First-principles data

According to DFT (r2SCAN), an In atom (bonded to 5 O; 3.08 Å from the defect) at interstitial H (charge -1; as H on metal; nearest metals Zn at 1.8 Å, In at 1.9 Å, In at 2.8 Å, Ga at 2.8 Å and In at 3.1 Å) in a-InGaZnO4 (low density, 5.24 g/cc) (remark: not checked against measurements; a learned potential made the glass; usually not the lowest form at this charge; without the cell's charged background, about 0.2 eV higher per unit of positive charge; with the core hole its sign may differ) has an In 1s BE shift (initial state only) vs. mean In BE of the defect-free film of -0.22 eV and a change in the atom's initial-state In 1s binding energy on introducing the defect of -0.04 eV.